DFT results

| compound | symmetry | case | method | median free path (heat carriers) [nm] | median speed (heat carriers) [km/s] | median lifetime (heat carriers) [ps] |
|---|---|---|---|---|---|---|
| CaNbSbO6 | P-31c | at 300 K | r²SCAN | 29 | 3.0 | 9.8 |